First-principles data

## pseudowollastonite-type BaGeO₃ (space group C2/c), gap: G0W0, wavelength: 193, period: 100, width: 30, height: 150
Meep, on r²SCAN with the gap of G0W0 from r²SCAN results
extinction ratio of the wire-grid polariser at a wavelength of 193 nm: 0.0 dB
pass-axis transmittance of the wire grid at 193 nm: 96 %

## orthorhombic BeCd₂Te₃ (space group Cmc2₁)
HSE06 results
net magnetization: 0.00 μ_B/atom

## hexagonal CuSm₃GeS₇ (space group P6₃), (10-10) facet
r2SCAN results
remark: 4f levels left out
VBM depth below vacuum: 5.78 eV

## rhombohedral RuCa₄O₆ (space group R-3c)
HSE06 results
calculated minimum direct band gap: 1.94 eV
calculated SOC-corrected band gap: 1.86 eV

## orthorhombic antiperovskite Ba₃GeO, (100) facet
r2SCAN results
VBM depth below vacuum: 1.70 eV

## orthorhombic GaGd₃S₆ (space group Cmc2₁)
HSE06 results
calculated band gap Eg: 3.04 eV

## monoclinic GaNiLa₃ (space group C2/m)
r2SCAN results
cell volume per atom: 26.2 Å³ per atom

## hexagonal Ga₆Pt₄Y (space group P-6m2)
r2SCAN results
shear modulus: 36 GPa
E-modulus: 100 GPa

## delafossite FeCuO₂
r²SCAN+U, with PBEsol+U's ε∞ results
top of the phonon spectrum at Γ with the LO–TO correction applied: 684 cm-1
zero-frequency birefringence: 1.043

## monoclinic Sc₃Te₂Se (space group C2/m)
r²SCAN, for the best-conducting or the mean polarisation results
remark: above a zero of ε1 at 0.22 eV that is too damped to count
energy of the first plasmon for the polarisation of highest conductivity or averaged over polarisations: 17.18 eV

## SrSc2Te4 (space group Pnma)
r²SCANh results
calculated minimum direct band gap: 1.24 eV
calculated SOC-corrected band gap: 1.02 eV
ρ: 5.25 g/cm3
energy relative to the most stable decomposition products: -2 meV per atom

## cubic ordered In₀.₈₇₅Ga₀.₁₂₅P (space group F-43m)
strained cells' stresses (r²SCAN+rVV10) results
longitudinal elastic constant supplied to AMSET: 120 GPa